Computed values

| crystal | system | method | remark | ΔE_rxn (species adsorbed separately) [eV] |
|---|---|---|---|---|
| the reaction C2H5* → C2H4* + H* on Al/Cu-terminated η2-CuAl(001) (axes b < c < a) | - | RPBE//rev-vdW-DF2 | not checked against measurements | 0.29 |
| reaction CH* → C* + H* on Si-terminated tetragonal WSi2(112) precovered with 4.8 Cl per nm² | 1.24 nm² cell | rev-vdW-DF2 | not checked against measurements | 1.21 |
| Al(N(CH3)2)3(ads) + CuI(ads) → Al(N(CH3)2)3I(ads) + Cu(ads) on θ-CuAl2(101) with mixed Al/Cu termination | - | r2SCAN+rVV10//rev-vdW-DF2 | this method puts whole depositions too far uphill | 0.38 |
| the reaction CHCHCH* → C2H2* + CH* on Al-terminated NiAl(100) | - | r2SCAN+rVV10//rev-vdW-DF2 | not checked against measurements | 0.42 |